First-principles data

Q: What does r2SCAN+D4 give for As4Se4 (space group P21/c)?
A: The shear modulus μ is 8 GPa and the Young's modulus E is 19 GPa.
As measured, As4Se4 (amorphous) has a Young's modulus of 12.96 GPa.

Task: estimate the r²SCAN result for the (11-20) surface of ZnInAsTe (space group R3m).
Answer: surface energy γ 0.45 J m⁻²

Q: What does HSE06 give for Ge4TeS3 (space group #31)?
A: The calculated direct band gap is 1.14 eV and the calculated band gap including spin-orbit coupling is 0.92 eV.

Q: What does r²SCAN give for the (100) surface of strontium cerate (space group #62)?
A: The surface energy γ is 0.97 J m⁻².